Crystal & Case & Theory & Remark & Thermochemical threshold energy at 0 K [eV] \\
\hline
ion-pair production in the gas phase (e + CClBr$_{2}$I → CClBrI⁺ + Br⁻ + e) & - & r2SCAN-D4//ωB97X-D3(BJ) & not checked against measurements & 6.45 \\
gas-phase dissociative electron attachment e⁻ + ZrCl(NMe2)2 → Zr(NMe2)2⁻ + Cl & - & B2GP-PLYP-D3(BJ)//ωB97X-D3(BJ) & not checked against measurements; spin-contaminated & 5.22 \\
gas-phase dissociative electron attachment e⁻ + BH2(SMe) → BH2 + SMe⁻ & - & PBE0-D3(BJ)//ωB97X-D3(BJ) & not checked against measurements & 3.03 \\
gas-phase electron-impact dissociative ionization CH$_{2}$ClCH$_{2}$Cl + e⁻ → Cl⁺ + CH$_{2}$ClCH$_{2}$ + 2e⁻ & parent molecule: 1,2-dichloroethane & r2SCAN-D4//ωB97X-D3(BJ) & - & 16.39 \\
the gas-phase dissociative ionization e⁻ + Te(SiMe3)Cl → Te(SiMe3) + Cl⁺ + 2 e⁻ & - & r2SCAN-D4//ωB97X-D3(BJ) & not checked against measurements & 15.62 \\
the gas-phase dissociative electron attachment e⁻ + TiH3Cl → TiH2Cl⁻ + H & - & ωB97M-V//ωB97X-D3(BJ) & not checked against measurements & 0.60 \\
gas-phase dissociative ionization e⁻ + MgCl(OEt) → MgCl⁺ + OEt + 2 e⁻ & - & B2GP-PLYP-D3(BJ)//ωB97X-D3(BJ) & not checked against measurements; a structure keeps a stray imaginary mode & 11.78 \\
the gas-phase dissociative ionization e⁻ + Co(C2H4) → Co⁺ + C2H4 + 2 e⁻ & - & B2GP-PLYP-D3(BJ)//ωB97X-D3(BJ) & not checked against measurements; a ground state's spin is unsure & 7.54 \\
polar dissociation of an isolated MoH(CO)₃ molecule to Mo(CO)₃⁺ and H⁻ by electron impact & - & CCSD(T)//ωB97X-D3(BJ) & not checked against measurements & 9.02 \\
gas-phase dissociative electron attachment e⁻ + CrCp → Cr + Cp⁻ & - & B2GP-PLYP-D3(BJ)//ωB97X-D3(BJ) & not checked against measurements & 0.68 \\
gas-phase dissociative ionization e⁻ + GaMe(CF3) → GaMe + CF3⁺ + 2 e⁻ & - & PBE0-D3(BJ)//ωB97X-D3(BJ) & not checked against measurements & 10.48 \\
the gas-phase dissociative ionization e⁻ + MoCpCl2 → MoCl2 + Cp⁺ + 2 e⁻ & - & ωB97M-V//ωB97X-D3(BJ) & not checked against measurements & 12.11 \\
the gas-phase dissociative ionization e⁻ + GeOF → GeO⁺ + F + 2 e⁻ & - & PBE0-D3(BJ)//ωB97X-D3(BJ) & not checked against measurements & 13.39 \\
dissociative electron attachment to gas-phase FeCl yielding Cl⁻ and Fe & - & CCSD(T)//ωB97X-D3(BJ) & not checked against measurements; a ground state's spin is unsure & -0.07 \\
gas-phase dissociative electron attachment e⁻ + Cu(OMe)2 → Cu(OMe) + OCH3⁻ & - & B2GP-PLYP-D3(BJ)//ωB97X-D3(BJ) & not checked against measurements; the double hybrid and the other functionals disagree & 0.33 \\
gas-phase dissociative electron attachment e⁻ + BCl2(SMe) → BCl(SMe)⁻ + Cl & - & PBE0-D3(BJ)//ωB97X-D3(BJ) & not checked against measurements & 4.07 \\
the gas-phase dissociative ionization e⁻ + ZnCl(OPh) → ZnCl⁺ + OPh + 2 e⁻ & - & r2SCAN-D4//ωB97X-D3(BJ) & not checked against measurements & 11.88 \\
dissociative ionization of gaseous TiF$_{2}$(OH) by electron impact to give TiF$_{2}$ + OH⁺ + 2 e⁻ & - & PBE0-D3(BJ)//ωB97X-D3(BJ) & not checked against measurements & 18.01 \\
electron-induced dipolar dissociation of gaseous Si$_{2}$H$_{5}$(NiPr$_{2}$) into SiH$_{2}$(NiPr$_{2}$)⁺ and SiH$_{3}$⁻ & parent molecule: (diisopropylamino)disilane & ωB97M-V//ωB97X-D3(BJ) & not checked against measurements & 7.64 \\
dissociative ionization of gaseous LaS by electron impact to form La⁺ + S + 2 e⁻ & - & B2GP-PLYP-D3(BJ)//ωB97X-D3(BJ) & not checked against measurements; an atom's spin-orbit lowering may be too small & 11.48 \\
MoOF$_{2}$⁻ formation by electron attachment to gas-phase MoO$_{2}$F$_{2}$ with loss of a neutral oxygen atom & - & PBE0-D3(BJ)//ωB97X-D3(BJ) & not checked against measurements & 4.60 \\
the gas-phase dissociative electron attachment e⁻ + InH(NEtMe) → InH + NEtMe⁻ & - & B2GP-PLYP-D3(BJ)//ωB97X-D3(BJ) & not checked against measurements & 0.55 \\
gas-phase electron-impact dissociative ionization GeCl$_{3}$Br + e⁻ → Br⁺ + GeCl$_{3}$ + 2e⁻ & - & r2SCAN-D4//ωB97X-D3(BJ) & not checked against measurements & 14.94 \\
formation of the weakly bound complex CF$_{3}$C(O)OCO⁺ plus free CF$_{3}$ and 2 outgoing electrons by electron impact on gas-phase (CF$_{3}$CO)$_{2}$O & parent molecule: trifluoroacetic anhydride & B2GP-PLYP-D3(BJ)//ωB97X-D3(BJ) & this method's mean absolute error is over its lab check's limit & 10.89 \\
gas-phase dissociative ionization e⁻ + mmp → CH3OCH2C(CH3)2⁺ + O + 2 e⁻ & parent molecule: 1-methoxy-2-methyl-2-propoxyl radical & CCSD(T)//ωB97X-D3(BJ) & not checked against measurements & 10.66 \\
dissociative electron attachment to gas-phase WOCl$_{2}$ yielding O⁻ and WCl$_{2}$ & - & r2SCAN-D4//ωB97X-D3(BJ) & not checked against measurements; a ground state's spin is unsure & 6.34 \\
H-atom loss on electron ionization of gaseous SnH(NH$_{2}$) (products: Sn(NH$_{2}$)⁺ + H + 2 e⁻) & - & CCSD(T)//ωB97X-D3(BJ) & not checked against measurements & 9.31 \\
gas-phase dissociative ionization e⁻ + BMe2I → BMeI⁺ + CH3 + 2 e⁻ & - & ωB97M-V//ωB97X-D3(BJ) & not checked against measurements & 10.93 \\
ZrF$_{3}$(CO)⁻ formation by electron attachment to gas-phase ZrF$_{4}$(CO) with loss of a neutral fluorine atom & - & ωB97M-V//ωB97X-D3(BJ) & not checked against measurements & 4.92 \\
gas-phase electron-impact dissociative ionization BrF$_{3}$ + e⁻ → F⁺ + BrF$_{2}$ + 2e⁻ & - & PBE0-D3(BJ)//ωB97X-D3(BJ) & not checked against measurements & 19.68 \\
gas-phase dissociative ionization e⁻ + SnEtCl2 → SnEtCl⁺ + Cl + 2 e⁻ & - & ωB97M-V//ωB97X-D3(BJ) & not checked against measurements & 10.75 \\
gas-phase ion-pair formation e⁻ + MoCpBr → MoCp⁺ + Br⁻ + e⁻ & - & ωB97M-V//ωB97X-D3(BJ) & not checked against measurements & 7.13 \\